Simulation summary

formula; symmetry; system; theory; remark; result
CaCoPdGe2; I-4m2; neutral V_Ge, 25-atom cell; HSE06; -; "density of states within about 0.4 eV of the Fermi energy 0.335 states/eV per atom; spin polarization around the Fermi energy 11.30 %; net spin magnetisation per cell 8.208 μB; highest spin magnetic moment among all atomic sites 1.893 μB"
PtAu; Pmmn; -; LDA; -; density of states within about 0.4 eV of the Fermi energy 1.005 states/eV per atom
RhPd3Ge4; Pm; neutral V_Ge (site 2 of 4), 32-atom cell; PBEsol; -; density of states within about 0.4 eV of the Fermi energy 0.349 states/eV per atom
Sr4Mg2In6Al7Cd; Amm2; middle pair; r2SCAN+rVV10; -; density of states within about 0.4 eV of the Fermi energy 0.249 states/eV per atom
Ti2Ni9Sb; P4/mmm; neutral V_Ni (site 2 of 4), 48-atom cell; r2SCAN+rVV10; -; density of states within about 0.4 eV of the Fermi energy 0.483 states/eV per atom
TiSi2 (titanium disilicide); P3212; Mg_Ti, 1 in 9; r2SCAN; -; density of states within about 0.4 eV of the Fermi energy 0.383 states/eV per atom
Cu4In3Sn; Pmm2; neutral V_Sn, 32-atom cell; r2SCAN+SOC; -; density of states within about 0.4 eV of the Fermi energy 0.317 states/eV per atom
Nb2MoAl3N6; P3m1; neutral Nb-on-Al antisite (site 1 of 3), 48-atom cell; PBEsol; -; density of states within about 0.4 eV of the Fermi energy 0.438 states/eV per atom
Co4Pd2PtMn2; C2/m; -; HISS; -; "density of states within about 0.4 eV of the Fermi energy 0.304 states/eV per atom; spin polarization around the Fermi energy -36.71 %; highest spin magnetic moment among all atomic sites 4.156 μB"
TiSn3S4Te4; C2/m; neutral Te vacancy (next to 2 Sn, 1 Te and 1 Ti), 36-atom cell; SG4; -; density of states within about 0.4 eV of the Fermi energy 0.350 states/eV per atom
LaScZn2; P4/mmm; -; r2SCAN+D3(BJ)-ATM; -; density of states within about 0.4 eV of the Fermi energy 0.851 states/eV per atom
Fr2KCdF6; I4/m; -; r2SCAN+SOC; -; density of states within about 0.4 eV of the Fermi energy 0.636 states/eV per atom
BaPt4In6; I-42m; -; optB88-vdW; -; density of states within about 0.4 eV of the Fermi energy 0.374 states/eV per atom
Sc5SbBi4; Immm; neutral V_Sc (site 2 of 3), 30-atom cell; HSE06; -; density of states within about 0.4 eV of the Fermi energy 0.260 states/eV per atom
CrV2WN4; P-6m2; O_N (next to 3 V and 3 W), 1 in 16; rMS-RPBEl; -; density of states within about 0.4 eV of the Fermi energy 0.566 states/eV per atom
Li6FeCl8; Fm-3m; Br substituting for Cl (6-fold site), 12.5% Br; PBEsol+U+SOC; doubtful: the average over energy may be far from the value at the Fermi level itself, and can even change the other way; density of states within about 0.4 eV of the Fermi energy 0.187 states/eV per atom